Calculated properties

r²SCAN predicts that a dilute Cr solute in LaIrIn2 [Cmcm] (remark: it replaces In; with a chemical potential of -0.48 eV for the replaced atom) has a heat of solution from its element of 0.46 eV.